Calculated properties

| Compound | Symmetry | System | Functional | Result | lab value |
|---|---|---|---|---|---|
| ordered MgCl1.5Br0.5 | No. 187 | - | DFT (PBE) | electron effective mass 0.37 m_e | - |
| quartz (silicon dioxide) | No. 154 | - | DFT (PBEsol) | electron effective mass 0.50 m_e | SiO2 (amorphous): electron mass = 0.5 m_e (film, tunnelling effective mass, thermally grown thin oxide, Fowler-Nordheim tunnelling) |
| Sr2PbSnO6 | No. 12 | +4.5% biaxial strain parallel to (001), zero out-of-plane strain | HSE06@PBE | computed band gap 1.25 eV | - |
| NbWAl6 | No. 123 | - | rev-vdW-DF2 | density of states within about 0.2 eV of the Fermi level 0.441 states/eV per atom | - |